Q: What does r2SCAN+rVV10 give for the reaction O-AlMeCl* + NH3 → O-AlMe(NH2)* + HCl (co-reactant's ligand exchange; following O-H* + AlMe2Cl → O-AlMeCl* + CH4; the grafted Al is bonded to one O and one OH of the surface) on α-cristobalite SiO2(101) with 4.9 single silanols per nm² (1.63 nm² cell)?
A: The energy of the slab's highest occupied state with respect to vacuum prior to reaction is -7.32 eV and the lowest unoccupied energy level of the starting slab with respect to vacuum is -1.82 eV.

Task: estimate the HSE06 on r2SCAN+rVV10 geometries result for a bilayer of H-WSTe (S-W-Te from the bottom) in AbA CaC stacking (sites lettered from the bottom, anions in capitals) (remark: not checked against measurements).
Answer: calculated energy band gap 0.27 eV

Q: What does r2SCAN with HSE06 band edges give for Pb on Al's site in Al7BN8 in Cm (an ordered alloy, on the 4b site with 4 N neighbours at a mean 1.90 Å) (remark: such peaks were too low in GaN; this method missed its lab check on levels)?
A: The E_em (radiative h⁺ capture, initial charge 0) is 2.36 eV.

Task: estimate the RPBE//rev-vdW-DF2 result for the reaction Ru(CH3)Cp(CO)2* → Ru(CH2)Cp(CO)2* + H* on Ru(0001) precovered with 1.9 (Cp) per nm² (1.59 nm² cell) (remark: the reactant is unbound in this method, so this means little).
Answer: activation energy (E_a) relative to the adsorbed reactant state 0.61 eV